DFT results

## Cr2B (space group I4/mcm)
r²SCAN results
modulus of the boron nuclear quadrupole coupling e²Qq/h: 1.10 MHz
B NQR frequency ν_NQR (highest line): 0.550 MHz

## orthorhombic Cu4 Er3 Si4 (space group Immm)
r²SCAN results
interband part of Im ε(ω) at a photon energy of 3 eV: 17
interband part of Im ε(ω) at a photon energy of 5 eV: 9.8

## monoclinic As1 Ce1 O5 Rb1 (space group C2/c)
r²SCAN results
heat of formation: -2.42 eV per atom

## Na2PbUSe4 (space group P2/m)
r2SCAN+rVV10 results
volume per atom: 26.8 A^3/atom

## orthorhombic Li1 O4 Pt1 Tl1 (space group Imma)
r²SCAN results
m*_DOS (electrons): 0.62 m_0
electron effective density of states (Nc) at room temperature: 1.2e+19 cm⁻³
CB1–CB2 separation: 0.87 eV
hole mass: 1.6 m_0
hole density-of-states effective mass: 1.8 m_0
valence-band effective DOS at room temperature: 6.1e+19 cm⁻³

## monoclinic S2 Si1 Te1 Y4 (space group P2/m)
r²SCAN results
N(E_F): 0.32 per eV per atom

## Hg3H2As2O8 (space group C2/c)
r2SCAN+rVV10 results
nearest-neighbour H–O distance: 1.03 Å
nearest-neighbour As–O distance: 1.67 Å
nearest-neighbour Hg–O distance: 2.08 Å

## Cs4SrSn3Br12 (space group Im-3m)
r2SCAN+rVV10 results
energy separation between the two highest valence bands: 1.42 eV